formula; symmetry; method; bulk modulus K [GPa]
Ti3Bi4O12; Cc; r²SCAN; 83
La2Mg2Sb3; C2/m; r2SCAN+rVV10; 52
La2CoPt; Amm2; r²SCAN; 63
NaMnF4; P21/c; r2SCAN+U; 55
PtNiMnV; Pmmm; r²SCAN; 180
C16H12CoN2O6; P2_1/c; r2SCAN+rVV10; 24
GaRh5B2; Immm; r²SCAN; 236
AlPd6Ti5; Immm; r²SCAN; 164
Al3Au7La2; P2/m; r²SCAN; 113
rhombohedral SmOF; -; r²SCAN; 141
Sr2Pt2Zn15; R-3m; r²SCAN; 81
Y2MgZn4Ga3; P-4m2; r²SCAN; 80
Pd2Ni2Ti3Sb4; Pm; r²SCAN; 115
Bi2NiMnO6; R3; r2SCAN+U; 128
Pt3PdTi2; Cmmm; r²SCAN; 224
Sc5CP2; Pbam; r²SCAN; 102